Relaxed structures from a DFT study of O on Sb's site in GaSb (F-43m)

They can include metastable forms, forms that only their symmetry keeps from distorting, and reference structures, such as a clean host or a free molecule. Many lattices were held, and may come from another functional. Learned potentials proposed many of the starting structures, and made any amorphous part.

A supercell with the defect (32 Ga, 1 O and 31 Sb atoms, charge +1), relaxed in r2SCAN:
64
Lattice="0.0002 0 -12.2639 12.2651 0 -0.0002 0 -12.2653 0" pbc="T T T"
Ga 6.185 -12.23 -12.233
Ga 3.11 -9.153 -12.219
Sb 1.536 -4.446 -10.846
Sb 10.887 -1.53 -10.847
Sb 1.601 -10.743 -10.739
Sb 7.714 -10.71 -10.71
Sb 4.622 -7.61 -10.707
Sb 10.761 -7.648 -10.742
Sb 7.676 -4.568 -10.741
Sb 4.589 -1.454 -10.741
Ga 9.275 -0.011 -9.253
Ga 6.145 -9.182 -9.187
Ga 12.257 -9.228 -9.23
Ga 9.187 -6.138 -9.22
Ga 3.057 -6.049 -9.239
Ga 6.103 -3.06 -9.226
Ga 12.262 -3.068 -9.2
Ga 3.097 -12.23 -9.146
Sb 10.752 -10.747 -7.663
Sb 1.552 -7.695 -7.698
Sb 7.671 -7.659 -7.66
Sb 4.588 -4.568 -7.653
Sb 10.724 -4.609 -7.69
Sb 1.537 -1.53 -7.668
Sb 7.634 -1.507 -7.697
Sb 4.619 -10.71 -7.618
Ga 12.227 -6.194 -6.187
Ga 9.143 -3.094 -6.189
Ga 0.042 -12.254 -6.122
Ga 3.064 -9.237 -6.051
Ga 9.184 -9.224 -6.147
Ga 6.11 -6.138 -6.144
Ga 3.064 -3.03 -6.112
Ga 6.077 -0.011 -6.056
Sb 1.554 -4.669 -4.655
Sb 10.665 -1.493 -4.666
Sb 7.667 -10.746 -4.58
Sb 10.723 -7.705 -4.608
Sb 4.589 -7.647 -4.57
Sb 7.642 -4.609 -4.608
Sb 1.557 -10.846 -4.456
Sb 4.485 -1.531 -4.445
Ga 11.933 -3.383 -3.396
Ga 6.101 -9.227 -3.073
Ga 12.263 -9.221 -3.069
Ga 9.144 -6.194 -3.104
Ga 6.132 -3.069 -3.07
Ga 9.207 -12.255 -3.025
Ga 3.061 -6.124 -3.016
Ga 2.893 -0.185 -2.629
Sb 10.875 -10.847 -1.511
Sb 4.592 -10.743 -1.464
Sb 1.541 -7.689 -1.525
Sb 7.634 -7.695 -1.513
Sb 10.674 -4.669 -1.51
Sb 4.485 -4.447 -1.532
Sb 7.662 -1.53 -1.529
O 1.909 -1.178 -1.161
Ga 2.898 -2.641 -0.17
Ga 0.44 -0.186 -0.178
Ga 9.281 -9.238 -0.002
Ga 0.05 -6.123 -0.005
Ga 6.09 -6.05 -0.009
Ga 9.216 -3.029 0

A supercell with the defect (32 Ga, 1 O and 31 Sb atoms, charge +1), relaxed in HSE06:
64
Lattice="0.0002 0 -12.2639 12.2651 0 -0.0002 0 -12.2653 0" pbc="T T T"
Ga 6.186 -12.23 -12.23
Ga 3.111 -9.15 -12.22
Sb 1.538 -4.445 -10.847
Sb 10.889 -1.527 -10.847
Sb 1.605 -10.741 -10.738
Sb 7.714 -10.71 -10.71
Sb 4.623 -7.608 -10.707
Sb 10.76 -7.647 -10.744
Sb 7.678 -4.566 -10.744
Sb 4.589 -1.454 -10.741
Ga 9.275 -0.013 -9.25
Ga 6.146 -9.181 -9.185
Ga 12.258 -9.228 -9.23
Ga 9.187 -6.138 -9.221
Ga 3.057 -6.049 -9.238
Ga 6.103 -3.062 -9.228
Ga 12.262 -3.07 -9.201
Ga 3.1 -12.23 -9.145
Sb 10.752 -10.747 -7.662
Sb 1.553 -7.697 -7.699
Sb 7.671 -7.658 -7.66
Sb 4.587 -4.566 -7.653
Sb 10.723 -4.609 -7.69
Sb 1.537 -1.53 -7.67
Sb 7.632 -1.509 -7.699
Sb 4.621 -10.71 -7.617
Ga 12.229 -6.196 -6.189
Ga 9.14 -3.094 -6.191
Ga 0.044 -12.256 -6.123
Ga 3.063 -9.239 -6.051
Ga 9.185 -9.224 -6.147
Ga 6.109 -6.138 -6.144
Ga 3.065 -3.026 -6.112
Ga 6.08 -0.012 -6.056
Sb 1.557 -4.672 -4.661
Sb 10.659 -1.491 -4.672
Sb 7.669 -10.747 -4.579
Sb 10.722 -7.703 -4.609
Sb 4.587 -7.647 -4.57
Sb 7.641 -4.609 -4.608
Sb 1.558 -10.849 -4.454
Sb 4.484 -1.526 -4.442
Ga 11.919 -3.396 -3.413
Ga 6.101 -9.228 -3.073
Ga 12.262 -9.223 -3.07
Ga 9.142 -6.197 -3.102
Ga 6.131 -3.07 -3.07
Ga 9.209 -12.256 -3.022
Ga 3.061 -6.123 -3.015
Ga 2.895 -0.182 -2.622
Sb 10.878 -10.848 -1.509
Sb 4.593 -10.741 -1.461
Sb 1.539 -7.689 -1.527
Sb 7.632 -7.697 -1.513
Sb 10.67 -4.673 -1.51
Sb 4.484 -4.445 -1.529
Sb 7.661 -1.53 -1.53
O 1.911 -1.173 -1.155
Ga 2.899 -2.638 -0.168
Ga 0.443 -0.181 -0.171
Ga 9.28 -9.239 -0.003
Ga 0.051 -6.123 -0.005
Ga 6.092 -6.049 -0.01
Ga 9.219 -3.026 -0.002

A supercell with the defect (32 Ga, 1 O and 31 Sb atoms, charge +1), relaxed in PBEsol:
64
Lattice="0.0002 0 -12.2639 12.2651 0 -0.0002 0 -12.2653 0" pbc="T T T"
Ga 6.192 -12.229 -12.231
Ga 3.117 -9.146 -12.214
Sb 1.534 -4.44 -10.849
Sb 10.893 -1.527 -10.848
Sb 1.607 -10.737 -10.734
Sb 7.716 -10.707 -10.708
Sb 4.626 -7.6 -10.704
Sb 10.761 -7.643 -10.744
Sb 7.678 -4.564 -10.745
Sb 4.591 -1.446 -10.739
Ga 9.276 -0.016 -9.254
Ga 6.145 -9.178 -9.186
Ga 12.252 -9.229 -9.231
Ga 9.184 -6.137 -9.223
Ga 3.053 -6.044 -9.239
Ga 6.102 -3.06 -9.229
Ga 12.26 -3.07 -9.196
Ga 3.098 -12.229 -9.139
Sb 10.75 -10.75 -7.664
Sb 1.552 -7.698 -7.703
Sb 7.67 -7.658 -7.66
Sb 4.585 -4.564 -7.653
Sb 10.721 -4.612 -7.69
Sb 1.536 -1.531 -7.668
Sb 7.629 -1.508 -7.701
Sb 4.623 -10.707 -7.615
Ga 12.224 -6.202 -6.189
Ga 9.14 -3.095 -6.191
Ga 0.046 -12.251 -6.121
Ga 9.181 -9.228 -6.15
Ga 6.107 -6.137 -6.146
Ga 3.065 -3.027 -6.107
Ga 6.076 -0.016 -6.055
Ga 3.064 -9.237 -6.049
Sb 1.554 -4.679 -4.663
Sb 10.654 -1.486 -4.677
Sb 7.667 -10.75 -4.582
Sb 10.722 -7.712 -4.61
Sb 4.586 -7.643 -4.569
Sb 7.641 -4.612 -4.61
Sb 1.568 -10.851 -4.452
Sb 4.482 -1.526 -4.438
Ga 11.913 -3.396 -3.418
Ga 6.1 -9.23 -3.079
Ga 12.262 -9.231 -3.069
Ga 9.141 -6.202 -3.107
Ga 6.135 -3.069 -3.071
Ga 9.21 -12.251 -3.02
Ga 3.058 -6.122 -3.011
Ga 2.897 -0.185 -2.613
Sb 10.879 -10.851 -1.499
Sb 4.597 -10.737 -1.459
Sb 1.54 -7.695 -1.526
Sb 7.628 -7.699 -1.514
Sb 10.668 -4.679 -1.513
Sb 4.481 -4.439 -1.532
Sb 7.663 -1.531 -1.53
O 1.91 -1.179 -1.155
Ga 2.901 -2.635 -0.165
Ga 0.452 -0.185 -0.169
Ga 9.282 -9.237 -0.003
Ga 0.054 -6.123 -0.009
Ga 6.091 -6.044 -0.014
Ga 9.224 -3.028 -0.002

A supercell with the defect (32 Ga, 1 O and 31 Sb atoms, charge +1), relaxed in RPBE:
64
Lattice="0.0002 0 -12.2639 12.2651 0 -0.0002 0 -12.2653 0" pbc="T T T"
Ga 9.222 -3.023 -12.261
Ga 6.186 -12.231 -12.235
Ga 3.115 -9.153 -12.216
Sb 1.538 -4.448 -10.845
Sb 4.58 -1.457 -10.75
Sb 10.887 -1.522 -10.843
Sb 1.595 -10.749 -10.746
Sb 7.714 -10.708 -10.709
Sb 4.625 -7.602 -10.705
Sb 10.76 -7.641 -10.742
Sb 7.678 -4.565 -10.744
Ga 9.274 -0.017 -9.252
Ga 6.143 -9.181 -9.188
Ga 12.252 -9.232 -9.236
Ga 9.184 -6.135 -9.218
Ga 3.05 -6.046 -9.237
Ga 6.098 -3.061 -9.233
Ga 12.257 -3.074 -9.196
Ga 3.095 -12.23 -9.145
Sb 10.749 -10.747 -7.662
Sb 1.554 -7.699 -7.702
Sb 7.67 -7.659 -7.66
Sb 4.587 -4.565 -7.652
Sb 10.723 -4.61 -7.681
Sb 1.535 -1.534 -7.671
Sb 7.63 -1.506 -7.701
Sb 4.621 -10.708 -7.617
Ga 12.238 -6.19 -6.18
Ga 9.151 -3.081 -6.18
Ga 0.051 -12.246 -6.125
Ga 3.063 -9.234 -6.05
Ga 9.185 -9.222 -6.147
Ga 6.112 -6.134 -6.146
Ga 3.07 -3.022 -6.109
Ga 6.078 -0.017 -6.057
Sb 10.671 -1.473 -4.66
Sb 7.669 -10.748 -4.583
Sb 10.725 -7.701 -4.606
Sb 4.589 -7.641 -4.571
Sb 1.567 -4.663 -4.647
Sb 7.65 -4.609 -4.608
Sb 1.571 -10.847 -4.457
Sb 4.487 -1.522 -4.443
Ga 11.967 -3.344 -3.364
Ga 6.096 -9.233 -3.08
Ga 12.258 -9.23 -3.074
Ga 9.151 -6.19 -3.094
Ga 6.134 -3.073 -3.074
Ga 9.207 -12.246 -3.015
Ga 3.062 -6.127 -3.007
Ga 2.885 -0.195 -2.644
Sb 10.874 -10.847 -1.496
Sb 4.586 -10.749 -1.471
Sb 1.539 -7.702 -1.527
Sb 7.629 -7.699 -1.513
Sb 10.684 -4.664 -1.499
Sb 4.485 -4.447 -1.528
Sb 7.66 -1.533 -1.531
O 1.858 -1.232 -1.209
Ga 2.889 -2.664 -0.177
Ga 0.422 -0.197 -0.182
Ga 9.281 -9.234 -0.004
Ga 0.059 -6.128 -0.005
Ga 6.093 -6.046 -0.016
